| Crystal | Space group | Case | Method | Remark | Result | measured |
|---|---|---|---|---|---|---|
| AlPSSe3 | P1 | point defect I(S), substituted fraction x = 1/8 | PBEsol | - | M_tot per cell 1 μ_B; largest local spin magnetic moment μ_spin 0.202 μ_B | - |
| MgIr2Sn2 | P2/c | Sb substituting for Sn (4-fold site), 1 in 12 | rMS-RPBEl | doubtful: it includes the strain energy of another functional's geometry | substitution energy 0.14 eV | - |
| HfSTe | P3m1 | 2D sheet, N = 3 layers | TM | - | density of states within about 0.2 eV of the Fermi energy 0.191 states/eV per atom | - |
| CaCoO2 | Cmmm | - | SCAN+rVV10 | - | magnetization M 0.75 μB/atom | - |
| Ca2Rh3NiGa4 | P-4m2 | neutral point defect V(Ga) (site 2 of 3), 30-atom supercell | HSE06 | - | density of states within about 0.4 eV of the Fermi energy 0.298 states/eV per atom | - |
| Hf5TiC2N4 | P-3m1 | neutral point defect Ti(Hf) (site 2 of 3), supercell size: 36 atoms, reference: pure elements | PET-MAD-S 1.6 (machine-learned potential) | - | E_form -0.06 eV | - |
| Ta5W6Mo | Immm | - | PBEsol | - | wavenumber of the lowest-lying optical phonon at the Brillouin zone centre (negative if imaginary) 120.2 1/cm | - |
| Ti2ZnGe3 | - | (110)-cut slab, ~8 Å thick, indexed on the ordered crystal's axes | vdW-DF-cx | - | density of states within about 0.2 eV of the Fermi energy 0.619 states/eV per atom | - |
| RbMgSb(100) surface | P4/nmm | 7.3 Å thick film | HSE06 | - | calculated VBM–CBM gap 1.14 eV | - |
| hexagonal InGaO3 | P6_3/mmc | - | LDA | - | calculated widest DOS gap near the Fermi level EF 1.447 eV; calculated HOMO-LUMO energy gap ΔEHL 1.447 eV | InGaO3 (β-Ga2O3 type, C2/m): band gap 3.3 eV (approximate) |
| TaWMo2Se8 | Cm | neutral point defect V(Se) (site 8 of 8), supercell size: 24 atoms, reference: pure elements | PET-OMat-S (machine-learned potential) | doubtful: it includes the strain energy of another functional's geometry | E_form 2.90 eV | - |
| Hf3Mn2Ag(110) surface | P4/mmm | 4.4 Å thick film | PBEsol+SOC | - | density of states within about 0.2 eV of the Fermi energy 1.172 states/eV per atom; largest local spin magnetic moment μ_spin 1.691 μ_B; maximum on-site orbital magnetic moment (absolute value) 0.025 μ_B | - |